Formula & System & Method & Remark & Result \\
\hline
a-InGaZnO$_4$ & O atom (bonded to 1 In, 1 Ga and 1 Zn; to 2 In and 1 Zn without the defect; 3.65 Å from the defect) at an O vacancy (charge 0; the missing O was bonded to 2 In, 1 Ga and 1 Zn; nearest metals In at 2.0 Å, In at 2.1 Å, Ga at 2.4 Å, Zn at 2.4 Å and In at 3.2 Å) & LAK on r2SCAN geometries & such values missed their lab check; a learned potential made the glass; the sign means little, as η is near 1 & C_Q(¹⁷O) 4.91 MHz \\
amorphous mixed oxide of indium, gallium and zinc in the atomic proportions 4:2:3 & O atom (bonded to 1 In, 1 Ga and 1 Zn; 3.17 Å from the defect) at an O vacancy (charge 0; the missing O was bonded to 1 In, 1 Ga and 1 Zn; nearest metals In at 1.4 Å, Zn at 1.9 Å, Zn at 2.7 Å, Ga at 3.1 Å and In at 3.4 Å) & LAK on r2SCAN geometries & such values missed their lab check; a learned potential made the glass & C_Q(¹⁷O) 4.04 MHz \\
amorphous In-Zn oxide (In:Zn = 1:2) & O atom (bonded to 3 In and 1 Zn; 3.85 Å from the defect) at an O vacancy holding one H (charge +1; as H on metal; the missing O was bonded to 3 In and 1 Zn; nearest metals Zn at 2.1 Å, In at 2.1 Å, In at 2.6 Å, In at 3.1 Å and In at 3.2 Å) & LAK on r2SCAN geometries & such values missed their lab check; a learned potential made the glass & C_Q(¹⁷O) 4.44 MHz \\
amorphous mixed oxide of indium, gallium and zinc in the atomic proportions 5:1:3 & O atom (bonded to 2 In and 1 Zn at 1.86 to 2.07 Å), defect-free, quenched sample 4 & r²SCAN & such values missed their lab check; a learned potential made the glass & C_Q(¹⁷O) 4.01 MHz; electric field gradient asymmetry parameter 0.44 \\
amorphous mixed oxide of indium, gallium and zinc in the atomic proportions 1:2:1 & O atom (bonded to 1 Ga and 3 Zn; 3.99 Å from the defect) at an O vacancy (charge 0; the missing O was bonded to 1 In and 2 Ga; nearest metals Ga at 1.4 Å, In at 1.7 Å, Ga at 2.9 Å, Zn at 3.3 Å and Ga at 3.4 Å) & r²SCAN & such values missed their lab check; a learned potential made the glass & C_Q(¹⁷O) -3.70 MHz; electric field gradient asymmetry parameter 0.37 \\
amorphous In-Ga-Zn oxide (In:Ga:Zn = 1:1:2) & O atom (bonded to 2 In and 2 Zn at 1.97 to 2.22 Å), defect-free, quenched sample 3 & LAK on r2SCAN geometries & such values missed their lab check; a learned potential made the glass & C_Q(¹⁷O) 1.93 MHz \\
gallium zinc oxide (amorphous, 1 Ga per 5 Zn) & O atom (bonded to 1 Ga and 2 Zn; 3.10 Å from the defect) at an O vacancy (charge 0; the missing O was bonded to 1 Ga and 2 Zn; nearest metals Ga at 1.6 Å, Zn at 1.7 Å, Zn at 2.4 Å, Zn at 2.8 Å and Zn at 2.8 Å) & HSE06 on r2SCAN geometries & such values missed their lab check; a learned potential made the glass & C_Q(¹⁷O) -4.30 MHz \\
indium gallium oxide (amorphous, 1 In per 2 Ga) & O atom (of a hydroxyl; neighbours In at 2.17 Å (which has 5 O), In at 2.23 Å (6 O); H at 0.991 Å; 0.99 Å from the defect) at interstitial H (charge -1; as a hydroxyl; nearest metals In at 2.6 Å, In at 2.8 Å, Ga at 2.9 Å, Ga at 3.0 Å and Ga at 3.4 Å) & r²SCAN & such values missed their lab check; a learned potential made the glass; metals trap two of the electrons, and in HSE06 such forms are almost never as stable as charge +1 & C_Q(¹⁷O) 5.20 MHz; electric field gradient asymmetry parameter 0.73 \\
amorphous mixed oxide of indium, gallium and zinc in the atomic proportions 1:3:6 & O atom (bonded to 2 Ga and 2 Zn; 3.24 Å from the defect) at interstitial H (charge -1; as a hydroxyl; nearest metals Zn at 2.5 Å, Zn at 2.5 Å, Zn at 2.6 Å, Zn at 2.8 Å and Zn at 3.0 Å) & r²SCAN & such values missed their lab check; a learned potential made the glass; it may ionize in a larger cell; metals trap two of the electrons, and in HSE06 such forms are almost never as stable as charge +1 & C_Q(¹⁷O) 4.21 MHz; electric field gradient asymmetry parameter 0.36 \\
amorphous In2O3 & O atom (bonded to 3 In at 2.07 to 2.09 Å), defect-free, quenched sample 2 & r²SCAN & such values missed their lab check; a learned potential made the glass & C_Q(¹⁷O) 3.96 MHz; electric field gradient asymmetry parameter 0.23 \\
amorphous mixed oxide of indium, gallium and zinc in the atomic proportions 1:1:4 & O atom (bonded to 4 Zn; 2.69 Å from the defect) at interstitial H (charge -1; as H on metal; nearest metals Zn at 1.7 Å, Zn at 1.7 Å, In at 2.8 Å, Ga at 3.0 Å and Zn at 3.4 Å) & HSE06 on r2SCAN geometries & such values missed their lab check; a learned potential made the glass; usually not the lowest form at this charge; the sign means little, as η is near 1 & C_Q(¹⁷O) 2.04 MHz \\
indium zinc oxide (amorphous, 1 In per 1 Zn) & O atom (bonded to 2 In and 2 Zn; 3.53 Å from the defect) at an O vacancy (charge 0; the missing O was bonded to 3 In and 1 Zn; nearest metals Zn at 1.9 Å, In at 2.1 Å, In at 2.2 Å, In at 2.7 Å and Zn at 3.3 Å) & r²SCAN & such values missed their lab check; a learned potential made the glass; the structure isn't a minimum in HSE06; it may ionize in a larger cell & C_Q(¹⁷O) -1.71 MHz; electric field gradient asymmetry parameter 0.44 \\